Simulation summary

We ran HSE06 hybrid DFT on the neutral Srᵢ defect in SrAl₂As₂ (P6₃/mmc, #194) (vs. pure elements, 40 atoms/cell) (remark: doubtful: it includes the strain energy of another functional's geometry) and found that its formation energy E_f is 0.9 eV.